First-principles data

Mg5Rh4Ga2 intermetallic (P-1) was studied in r2SCAN meta-GGA, where its calculated band-gap energy equals 0.00 eV.

A neutral Zr vacancy (12-fold site) in Sc3ZrO (Cm) (30-atom cell) was studied in r2SCAN meta-GGA, where its DOS near EF (about ±0.4 eV) equals 1.015 states/eV per atom.